Calculated properties

crystal; symmetry; case; functional; remark; gallium-69 contact hyperfine constant [MHz]; anisotropic part (A∥ − a_iso)/2 of the ⁶⁹Ga hyperfine interaction [MHz]
wurtzite GaN; P6_3mc; Ti_i defect, charge +3, spin 1/2, about Cs symmetry, nucleus: Ga with 4 N at 1.84 to 2.04 Å and 1 Ti at 2.51 Å, 2.51 Å from the atom with the most spin, mean of 2 alike; DD-PBE0 on HSE06 geometries; the isotropic part lacks core polarization; -13.1; 1.42